formula; case; method; remark; Bader charge of C (ground state) [e]; Bader charge of C (with the core hole, counting its charge) [e]; adsorbate's gain of Bader electrons with the core hole (which overstates the charge transfer); range of the initial-state C 1s shifts over the like atoms (highest less lowest) [eV]
α-cristobalite SiO2(101) surface with 2.4 OSi(CH3)3 and 2.4 OH groups per nm²; "C atom (in C5H8O2; bonded to 3 H and C; one of 2 alike) of reacted acetylacetone (enol) (turned into C6H11O2 (with CH3 from the slab, on Si)), coverage = 0.61/nm2"; r2SCAN on r2SCAN+rVV10 geometries; "one of several forms of this termination; other products may be lower"; 0.01; -1.14; 0.13; 0.29